According to RPBE//rev-vdW-DF2, B/Ru(101̄5) adlayer system with atomic B (in-plane cell area 1.35 nm²) (remark: the surface itself rearranges) has an integral formation energy per adsorbate at 5.9 nm⁻², BH₃(g)/H₂(g) references of -1.46 eV, an integral formation energy per adsorbate at 8.9 nm⁻², BH₃(g)/H₂(g) references of -1.45 eV, an integral formation energy per adsorbate at 11.8 nm⁻², BH₃(g)/H₂(g) references of -1.41 eV, an integral formation energy per adsorbate at 14.8 nm⁻², BH₃(g)/H₂(g) references of -1.31 eV and an integral formation energy per adsorbate at 23.6 nm⁻², BH₃(g)/H₂(g) references of -1.15 eV. At the RPBE//rev-vdW-DF2 level, B/Ni(111) adlayer system with atomic B (in-plane cell area 0.85 nm²) (remark: not checked against measurements; lies above a mixture of thinner and denser layers in rev-vdW-DF2) shows an integral formation energy per adsorbate at 16.5 nm⁻², BH₃(g)/H₂(g) references of -0.85 eV and an integral formation energy per adsorbate at 18.9 nm⁻², BH₃(g)/H₂(g) references of -0.86 eV. According to r²SCAN+rVV10//rev-vdW-DF2, Al* on Al/Ni-terminated NiAl(110) (in-plane cell area 0.94 nm²) (remark: not checked against measurements; lies above a mixture of thinner and denser layers in rev-vdW-DF2) has an average formation energy per adsorbate at a coverage of 4.3 nm⁻², relative to bulk Al of -0.07 eV, an average formation energy per adsorbate at a coverage of 6.4 nm⁻², relative to bulk Al of -0.16 eV, an average formation energy per adsorbate at a coverage of 8.5 nm⁻², relative to bulk Al of -0.24 eV and an average formation energy per adsorbate at a coverage of 10.7 nm⁻², relative to bulk Al of -0.27 eV. At the optB88-vdW//rev-vdW-DF2 level, H-adsorbed RhSi(011) (MnP-type, Si-terminated, axes b < a < c) (in-plane cell area 1.58 nm²) (remark: not checked against measurements) shows an adlayer formation energy per adsorbate at 24.0/nm², with gas-phase H₂ as the reference state of 0.09 eV. At the r²SCAN+rVV10//rev-vdW-DF2 level, an adlayer of IrCp on Ir(111) (in-plane cell area 1.61 nm²) (remark: not checked against measurements) shows an integral formation energy per adsorbate at 0.6 nm⁻², Ir(s)/CH₄(g)/H₂(g) references of 5.34 eV, an integral formation energy per adsorbate at 1.2 nm⁻², Ir(s)/CH₄(g)/H₂(g) references of 5.45 eV, an integral formation energy per adsorbate at 1.9 nm⁻², Ir(s)/CH₄(g)/H₂(g) references of 5.53 eV, an integral formation energy per adsorbate at 2.5 nm⁻², Ir(s)/CH₄(g)/H₂(g) references of 5.61 eV, an integral formation energy per adsorbate at 3.1 nm⁻², Ir(s)/CH₄(g)/H₂(g) references of 5.63 eV and an integral formation energy per adsorbate at 3.7 nm⁻², Ir(s)/CH₄(g)/H₂(g) references of 5.77 eV. According to optB88-vdW//rev-vdW-DF2, Cl/Rh(211) adlayer system with atomic Cl (in-plane cell area 1.07 nm²) (remark: the surface itself rearranges) has an adlayer formation energy per adsorbate at 11.2/nm², with gas-phase Cl₂ as the reference state of -1.58 eV, an adlayer formation energy per adsorbate at 12.2/nm², with gas-phase Cl₂ as the reference state of -1.48 eV, an adlayer formation energy per adsorbate at 13.1/nm², with gas-phase Cl₂ as the reference state of -1.39 eV and an adlayer formation energy per adsorbate at 15.0/nm², with gas-phase Cl₂ as the reference state of -1.13 eV. According to RPBE//rev-vdW-DF2, an adlayer of atomic Mo on Si-terminated Mo5Si3(110) (1.01 nm² cell) (remark: not checked against measurements; at best metastable in rev-vdW-DF2; lies above a mixture of thinner and denser layers in rev-vdW-DF2) has an average formation energy per adsorbate at a coverage of 15.9 nm⁻², relative to bulk Mo of 0.64 eV. At the r²SCAN+rVV10//rev-vdW-DF2 level, an adlayer of atomic Si on Si/Ti-terminated C54-TiSi2(131) (axes a < b < c) (in-plane cell area 1.11 nm²) (remark: not checked against measurements) shows an integral formation energy per adsorbate at 17.2 nm⁻², SiH₄(g)/H₂(g) references of -0.12 eV. At the RPBE//rev-vdW-DF2 level, Mo₃Si(110) slab with Si termination and an adsorbed layer of Si atoms (in-plane cell area 1.35 nm²) (remark: not checked against measurements) shows an integral formation energy per adsorbate at 17.7 nm⁻², SiH₄(g)/H₂(g) references of 0.08 eV. According to rev-vdW-DF2, an adlayer of SiF on Ni/Si-terminated NiSi(010) (axes b < a < c) (1.16 nm² cell) (remark: not checked against measurements) has a coverage-dependent average formation energy per adsorbate, θ = 0.9 nm⁻², relative to HF, SiH₄ and H₂ in the gas phase of -2.10 eV, a coverage-dependent average formation energy per adsorbate, θ = 6.9 nm⁻², relative to HF, SiH₄ and H₂ in the gas phase of -2.19 eV, a coverage-dependent average formation energy per adsorbate, θ = 8.7 nm⁻², relative to HF, SiH₄ and H₂ in the gas phase of -1.90 eV, a coverage-dependent average formation energy per adsorbate, θ = 10.4 nm⁻², relative to HF, SiH₄ and H₂ in the gas phase of -1.69 eV, a coverage-dependent average formation energy per adsorbate, θ = 12.1 nm⁻², relative to HF, SiH₄ and H₂ in the gas phase of -1.51 eV and a coverage-dependent average formation energy per adsorbate, θ = 13.0 nm⁻², relative to HF, SiH₄ and H₂ in the gas phase of -1.39 eV. According to RPBE//rev-vdW-DF2, an overlayer of SiH on Si-terminated NiSi₂(111) (in-plane cell area 1.15 nm²) (remark: not checked against measurements; the surface itself rearranges) has an integral formation energy per adsorbate at 7.8 nm⁻², SiH₄(g)/H₂(g) references of -0.05 eV. According to rev-vdW-DF2, Si-terminated TiSi(210) (lattice parameters b < c < a) covered with atomic bromine (in-plane cell area 0.97 nm²) (remark: not checked against measurements; at best metastable in rev-vdW-DF2; may be far too high, as forms that rebuild the surface were set aside) has an adlayer formation energy per adsorbate at 12.3/nm², with gas-phase Br₂ as the reference state of -0.96 eV. According to rev-vdW-DF2, an adlayer of atomic Mo on Mo(110) (1.12 nm² cell) (remark: not checked against measurements; lies above a mixture of thinner and denser layers in rev-vdW-DF2) has an average formation energy per adsorbate at a coverage of 3.6 nm⁻², relative to bulk Mo of 0.69 eV, an average formation energy per adsorbate at a coverage of 5.3 nm⁻², relative to bulk Mo of 0.62 eV, an average formation energy per adsorbate at a coverage of 7.1 nm⁻², relative to bulk Mo of 0.44 eV, an average formation energy per adsorbate at a coverage of 8.9 nm⁻², relative to bulk Mo of 0.40 eV, an average formation energy per adsorbate at a coverage of 10.7 nm⁻², relative to bulk Mo of 0.26 eV and an average formation energy per adsorbate at a coverage of 12.5 nm⁻², relative to bulk Mo of 0.17 eV. At the rev-vdW-DF2 level, an adlayer of RuCp on Ru/Si-terminated CsCl-type RuSi(110) (in-plane cell area 1.7 nm²) (remark: not checked against measurements) shows an integral formation energy per adsorbate at 0.6 nm⁻², Ru(s)/CH₄(g)/H₂(g) references of 5.35 eV, an integral formation energy per adsorbate at 1.2 nm⁻², Ru(s)/CH₄(g)/H₂(g) references of 5.37 eV, an integral formation energy per adsorbate at 1.8 nm⁻², Ru(s)/CH₄(g)/H₂(g) references of 5.39 eV, an integral formation energy per adsorbate at 2.4 nm⁻², Ru(s)/CH₄(g)/H₂(g) references of 5.44 eV, an integral formation energy per adsorbate at 2.9 nm⁻², Ru(s)/CH₄(g)/H₂(g) references of 5.52 eV and an integral formation energy per adsorbate at 3.5 nm⁻², Ru(s)/CH₄(g)/H₂(g) references of 5.62 eV. At the RPBE//rev-vdW-DF2 level, an adlayer of SiH3 on Si/Ti-terminated Ti5Si3(0001) (1.44 nm² cell) (remark: not checked against measurements; the surface itself rearranges; its magnetic state may differ from rev-vdW-DF2's) shows an integral formation energy per adsorbate at 6.9 nm⁻², SiH₄(g)/H₂(g) references of -0.18 eV and an integral formation energy per adsorbate at 8.3 nm⁻², SiH₄(g)/H₂(g) references of 0.11 eV. At the r²SCAN+rVV10//rev-vdW-DF2 level, F/Al₃Ta(110) adlayer system with atomic F on the Al termination (in-plane cell area 1.4 nm²) (remark: not checked against measurements; the surface itself rearranges) shows an adlayer formation energy per adsorbate at 10.8/nm², with gas-phase F₂ as the reference state of -4.57 eV. According to rev-vdW-DF2, NH overlayer on Cu(111) (in-plane cell area 0.9 nm²) has an integral formation energy per adsorbate at 1.1 nm⁻², NH₃(g)/H₂(g) references of 0.68 eV and an integral formation energy per adsorbate at 4.4 nm⁻², NH₃(g)/H₂(g) references of 0.68 eV. According to rev-vdW-DF2, atomic H overlayer on the Hf-N co-terminated (100) face of HfN (in-plane cell area 1.03 nm²) (remark: not checked against measurements; the program warned about an electronic state) has an adlayer formation energy per adsorbate at 17.5/nm², with gas-phase H₂ as the reference state of -0.20 eV, an adlayer formation energy per adsorbate at 19.5/nm², with gas-phase H₂ as the reference state of -0.18 eV and an adlayer formation energy per adsorbate at 23.4/nm², with gas-phase H₂ as the reference state of -0.11 eV. According to rev-vdW-DF2, an adlayer of SiH on Si-terminated NbSi2(10-12) (1.53 nm² cell) (remark: not checked against measurements) has an integral formation energy per adsorbate at 0.7 nm⁻², SiH₄(g)/H₂(g) references of -0.79 eV, an integral formation energy per adsorbate at 2.0 nm⁻², SiH₄(g)/H₂(g) references of -0.84 eV, an integral formation energy per adsorbate at 3.9 nm⁻², SiH₄(g)/H₂(g) references of -0.82 eV, an integral formation energy per adsorbate at 5.9 nm⁻², SiH₄(g)/H₂(g) references of -0.70 eV, an integral formation energy per adsorbate at 7.8 nm⁻², SiH₄(g)/H₂(g) references of -0.57 eV and an integral formation energy per adsorbate at 9.8 nm⁻², SiH₄(g)/H₂(g) references of -0.48 eV. At the rev-vdW-DF2 level, TaSi₂(101̄2) slab with Si termination and an adsorbed layer of Si atoms (in-plane cell area 1.53 nm²) (remark: not checked against measurements; the surface itself rearranges; at best metastable in rev-vdW-DF2) shows an integral formation energy per adsorbate at 15.7 nm⁻², SiH₄(g)/H₂(g) references of -0.11 eV. According to optB88-vdW//rev-vdW-DF2, an adlayer of CHC on Si-terminated IrSi(011) (axes b < a < c) (1.57 nm² cell) (remark: not checked against measurements; lies above a mixture of thinner and denser layers in rev-vdW-DF2) has an integral formation energy per adsorbate at 8.9 nm⁻², CH₄(g)/H₂(g) references of 3.69 eV. According to optB88-vdW//rev-vdW-DF2, an adlayer of Cp on Si-terminated ZrSi2(021) (axes c < a < b) (in-plane cell area 0.92 nm²) (remark: not checked against measurements) has an integral formation energy per adsorbate at 1.1 nm⁻², CH₄(g)/H₂(g) references of 4.99 eV, an integral formation energy per adsorbate at 2.2 nm⁻², CH₄(g)/H₂(g) references of 5.13 eV, an integral formation energy per adsorbate at 3.3 nm⁻², CH₄(g)/H₂(g) references of 5.38 eV and an integral formation energy per adsorbate at 4.4 nm⁻², CH₄(g)/H₂(g) references of 5.57 eV. At the r²SCAN+rVV10//rev-vdW-DF2 level, an adlayer of CH3C on Si-terminated PtSi(011) (axes b < a < c) (1.58 nm² cell) (remark: not checked against measurements; the surface itself rearranges; at best metastable in rev-vdW-DF2; lies above a mixture of thinner and denser layers in rev-vdW-DF2; may be far too high, as forms that rebuild the surface were set aside) shows an integral formation energy per adsorbate at 6.3 nm⁻², CH₄(g)/H₂(g) references of 2.67 eV. According to RPBE//rev-vdW-DF2, an adlayer of atomic Si on Si-terminated hexagonal MoSi2(10-11) (1.07 nm² cell) (remark: not checked against measurements) has an integral formation energy per adsorbate at 15.0 nm⁻², SiH₄(g)/H₂(g) references of 0.16 eV. According to RPBE//rev-vdW-DF2, C/Al₃Ti(110) adlayer system with atomic C on the Al termination (in-plane cell area 1.4 nm²) (remark: not checked against measurements; the surface itself rearranges; lies above a mixture of thinner and denser layers in rev-vdW-DF2; may be far too high, as forms that rebuild the surface were set aside) has an integral formation energy per adsorbate at 8.6 nm⁻², CH₄(g)/H₂(g) references of 2.21 eV. According to r²SCAN+rVV10//rev-vdW-DF2, an overlayer of CH₃O species on the ScSi(010) slab terminated by both Sc and Si atoms (bulk axes c < a < b) (in-plane cell area 1.16 nm²) (remark: not checked against measurements; the surface itself rearranges; the program warned about an electronic state) has a coverage-dependent average formation energy per adsorbate, θ = 7.7 nm⁻², relative to CH₄, H₂O and H₂ in the gas phase of -0.51 eV and a coverage-dependent average formation energy per adsorbate, θ = 8.6 nm⁻², relative to CH₄, H₂O and H₂ in the gas phase of -0.42 eV. At the optB88-vdW//rev-vdW-DF2 level, an adlayer of CN on Al-terminated RuAl(100) (1.07 nm² cell) (remark: not checked against measurements; at best metastable in rev-vdW-DF2; may be far too high, as forms that rebuild the surface were set aside) shows a coverage-dependent average formation energy per adsorbate, θ = 14.9 nm⁻², relative to CH₄, NH₃ and H₂ in the gas phase of 3.06 eV. According to r²SCAN+rVV10//rev-vdW-DF2, the CN* adlayer on HfSi(210) (Si termination, b < c < a) (in-plane cell area 1.07 nm²) (remark: not checked against measurements; at best metastable in rev-vdW-DF2; lies above a mixture of thinner and denser layers in rev-vdW-DF2) has a coverage-dependent average formation energy per adsorbate, θ = 8.4 nm⁻², relative to CH₄, NH₃ and H₂ in the gas phase of 2.86 eV. According to optB88-vdW//rev-vdW-DF2, atomic N overlayer on the Al-Ir co-terminated (110) face of IrAl (in-plane cell area 1.02 nm²) (remark: not checked against measurements; the surface itself rearranges) has an adlayer formation energy per adsorbate at 5.9/nm², with gas-phase N₂ as the reference state of 0.08 eV and an adlayer formation energy per adsorbate at 11.7/nm², with gas-phase N₂ as the reference state of 0.23 eV. According to rev-vdW-DF2, P adlayer on the Al-terminated θ-CuAl₂(001) surface (in-plane cell area 1.46 nm²) (remark: not checked against measurements; the surface itself rearranges; at best metastable in rev-vdW-DF2; may be far too high, as forms that rebuild the surface were set aside) has an integral formation energy per adsorbate at 14.4 nm⁻², PH₃(g)/H₂(g) references of -0.40 eV. At the r²SCAN+rVV10//rev-vdW-DF2 level, an adlayer of MoCp on Mo/N-terminated β-Mo2N(001) (1.62 nm² cell) (remark: not checked against measurements; lies above a mixture of thinner and denser layers in rev-vdW-DF2) shows an integral formation energy per adsorbate at 1.2 nm⁻², Mo(s)/CH₄(g)/H₂(g) references of 5.60 eV and an integral formation energy per adsorbate at 2.5 nm⁻², Mo(s)/CH₄(g)/H₂(g) references of 5.47 eV. At the r²SCAN+rVV10//rev-vdW-DF2 level, atomic F overlayer on the Co-Si co-terminated (110) face of CoSi₂ (in-plane cell area 1.21 nm²) (remark: not checked against measurements; the surface itself rearranges; may be far too high, as forms that rebuild the surface were set aside) shows an adlayer formation energy per adsorbate at 14.8/nm², with gas-phase F₂ as the reference state of -3.95 eV, an adlayer formation energy per adsorbate at 16.5/nm², with gas-phase F₂ as the reference state of -3.83 eV and an adlayer formation energy per adsorbate at 17.3/nm², with gas-phase F₂ as the reference state of -3.71 eV.